6-cation-layer rutile (P42/mnm) TiO$_{2}$(100) slab in vacuum, 2×2 cell of area 54 Å², 2 O added to each side in a peroxo configuration by r2SCAN+rVV10 (remark: the same calculation in HSE06 missed its lab check; the k-mesh can miss a band edge) -> ionisation energy from the bulk band edge (mean of both faces) 7.74 eV
a free-standing (010) film of 2 cation layers cut from monoclinic (P21/c) ZrO2, bare by HSE06 on r2SCAN+rVV10 geometries (remark: not checked against measurements; it may have no barrier to the lower form; only metastable; the k-mesh can miss a band edge) -> ionisation potential referenced to the higher of the two faces' vacuum levels 8.13 eV, surface ionization potential on the side where the vacuum level lies lower 8.12 eV, E$_{EA}$ on the high-vacuum-level side of the film 3.44 eV, electron affinity (EA) on the lower-vacuum-level side 3.43 eV, calculated E$_{gap}$ (counting any surface states) 4.7 eV
a free-standing (112) film of 8 cation layers cut from tetragonal (P42/nmc) HfO2, indexed on a 3.6 × 3.6 × 5.2 Å cell, with 1 × (O replaced by 2 F) on each face per 36 Å² cell by one-shot HSE06 on r2SCAN+rVV10 orbitals and geometries (remark: not checked against measurements; it may have no barrier to the lower form; only metastable; the k-mesh can miss a band edge) -> IP (average of both sides) 9.45 eV, electron affinity averaged over both surfaces 3.29 eV, calculated E$_{gap}$ (counting any surface states) 6.2 eV
3-cation-layer rutile (P42/mnm) SnO$_{2}$(001) slab in vacuum, no adsorbates by one-shot HSE06 on r2SCAN+rVV10 orbitals and geometries (remark: this method missed its lab check; the k-mesh can miss a band edge) -> ionisation energy from the bulk band edge (mean of both faces) 7.77 eV
vacuum-separated Hf$_{0.5}$Zr$_{0.5}$O$_{2}$ (110) slab containing 3 cation planes and constructed from the nonpolar orthorhombic structure (space group Pbcn), indices based on a 5.0 × 5.7 × 5.2 Å unit cell, layered Hf/Zr ordering, bare surfaces by HSE06 on r2SCAN+rVV10 geometries (remark: not checked against measurements; the k-mesh can miss a band edge) -> IP (average of both sides) 7.41 eV, electron affinity averaged over both surfaces 1.72 eV, calculated E$_{gap}$ (counting any surface states) 5.7 eV
freestanding ($\bar{1}$11)-oriented monoclinic HfO$_{2}$ (P21/c) thin film with a thickness of 6 cation layers, Hf-site In doping in the second metal layer, 2 In and 1 vacant O site per 44 Å² of film, uncapped by one-shot HSE06 on r2SCAN+rVV10 orbitals and geometries (remark: not checked against measurements; the k-mesh can miss a band edge) -> IP (surface near the dopants) 7.68 eV, ionization energy (IE) on the side opposite the dopants 7.61 eV, EA (surface nearest the dopants) 3.48 eV, EA (far face) 3.40 eV, calculated E$_{gap}$ (counting any surface states) 4.2 eV
a free-standing (11-20) film of 10 cation layers cut from wurtzite (P63mc) ZnO, with 1 × (O replaced by 2 F) on each face per 29 Å² cell by one-shot HSE06 on r2SCAN+rVV10 orbitals and geometries (remark: not checked against measurements; the k-mesh can miss a band edge) -> IP (average of both sides) 7.68 eV, electron affinity averaged over both surfaces 4.80 eV, calculated E$_{gap}$ (counting any surface states) 2.9 eV
(100)-cut slab of B1-GaN (Fm-3m) with 5 cationic layers and vacuum on both sides, no adsorbates by HSE06 on r2SCAN+rVV10 geometries (remark: not checked against measurements; the k-mesh can miss a band edge) -> IP (average of both sides) 5.11 eV, electron affinity averaged over both surfaces 4.03 eV, calculated E$_{gap}$ (counting any surface states) 1.1 eV